When BaCa3Cu (space group Pm-3m) is calculated with DFT-r2SCAN, the plasma frequency is 2.79 eV, the rms Fermi velocity is 4.33 ×10⁵ m/s, the resistivity times mean free path is 28.6 ×10⁻¹⁶ Ω m² and the spin polarisation of current is 22 %.

We ran r2SCAN+rVV10 on In3SnS6 (space group P21/m, #11) and found that its plasma frequency is 1.80 eV, its rms Fermi velocity is 5.51 ×10⁵ m/s, its resistivity times mean free path is 84.6 ×10⁻¹⁶ Ω m², its lowest plasma frequency is 0.82 eV, its highest plasma frequency is 2.82 eV and its resistivity times mean free path along best axis is 34.6 ×10⁻¹⁶ Ω m².

We ran DFT-r2SCAN on Mg2TcGa3 (space group R-3m, #166) and found that its plasma frequency is 4.08 eV, its rms Fermi velocity is 5.63 ×10⁵ m/s, its resistivity times mean free path is 18.5 ×10⁻¹⁶ Ω m², its lowest plasma frequency is 3.79 eV, its highest plasma frequency is 4.62 eV and its resistivity times mean free path along best axis is 13.1 ×10⁻¹⁶ Ω m².

When CrI2F2 (space group Cmmm, #65) is calculated with r2SCAN+U+rVV10, the plasma frequency is 4.24 eV, the rms Fermi velocity is 8.90 ×10⁵ m/s, the resistivity times mean free path is 30.8 ×10⁻¹⁶ Ω m², the lowest plasma frequency is 0.12 eV, the highest plasma frequency is 7.08 eV and the resistivity times mean free path along best axis is 13.1 ×10⁻¹⁶ Ω m².

We ran DFT-r2SCAN on MnPd6Pt (space group Fm-3m, #225) and found that its plasma frequency is 5.70 eV, its rms Fermi velocity is 4.33 ×10⁵ m/s, its resistivity times mean free path is 7.97 ×10⁻¹⁶ Ω m² and its spin polarisation of current is -1 %.

We ran DFT-r2SCAN on TaV4B6 (space group Cmmm) and found that its plasma frequency is 4.17 eV, its rms Fermi velocity is 4.32 ×10⁵ m/s, its resistivity times mean free path is 13.0 ×10⁻¹⁶ Ω m², its lowest plasma frequency is 3.73 eV, its highest plasma frequency is 4.59 eV and its resistivity times mean free path along best axis is 11.5 ×10⁻¹⁶ Ω m².

When TiNb2Au (space group P4mm, #99) is calculated with DFT-r2SCAN, the plasma frequency is 4.37 eV, the rms Fermi velocity is 3.76 ×10⁵ m/s, the resistivity times mean free path is 10.3 ×10⁻¹⁶ Ω m², the lowest plasma frequency is 3.99 eV, the highest plasma frequency is 4.55 eV and the resistivity times mean free path along best axis is 9.65 ×10⁻¹⁶ Ω m².

When TaSbS4 (space group P2/m) is calculated with r2SCAN+rVV10, the plasma frequency is 1.86 eV, the rms Fermi velocity is 4.40 ×10⁵ m/s, the resistivity times mean free path is 67.2 ×10⁻¹⁶ Ω m², the lowest plasma frequency is 0.72 eV, the highest plasma frequency is 2.48 eV and the resistivity times mean free path along best axis is 36.5 ×10⁻¹⁶ Ω m².

When Ti4NiAu (space group P4/mmm, #123) is calculated with DFT-r2SCAN, the plasma frequency is 3.14 eV, the rms Fermi velocity is 3.04 ×10⁵ m/s, the resistivity times mean free path is 16.6 ×10⁻¹⁶ Ω m², the lowest plasma frequency is 2.96 eV, the highest plasma frequency is 3.23 eV and the resistivity times mean free path along best axis is 16.1 ×10⁻¹⁶ Ω m².

When Ti5AgSb3 (space group P63/mcm, #193) is calculated with DFT-r2SCAN, the plasma frequency is 1.98 eV, the rms Fermi velocity is 2.19 ×10⁵ m/s, the resistivity times mean free path is 30.2 ×10⁻¹⁶ Ω m², the lowest plasma frequency is 1.71 eV, the highest plasma frequency is 2.44 eV and the resistivity times mean free path along best axis is 21.5 ×10⁻¹⁶ Ω m².

We ran DFT-r2SCAN on Ir2CuInB (space group P4/mmm, #123) and found that its plasma frequency is 4.64 eV, its rms Fermi velocity is 7.90 ×10⁵ m/s, its resistivity times mean free path is 18.8 ×10⁻¹⁶ Ω m², its lowest plasma frequency is 3.83 eV, its highest plasma frequency is 5.94 eV and its resistivity times mean free path along best axis is 12.0 ×10⁻¹⁶ Ω m².

When Sc2P (space group Pnma, #62) is calculated with DFT-r2SCAN, the plasma frequency is 2.18 eV, the rms Fermi velocity is 2.28 ×10⁵ m/s, the resistivity times mean free path is 24.3 ×10⁻¹⁶ Ω m², the lowest plasma frequency is 1.75 eV, the highest plasma frequency is 2.84 eV and the resistivity times mean free path along best axis is 14.3 ×10⁻¹⁶ Ω m².